* GaAl3N2Bi2 (space group Cmm2): HISS atomic volume 20 Å³/atom
* TiSi4C5 (space group Imm2): HSE06 hybrid DFT atomic volume 11 Å³/atom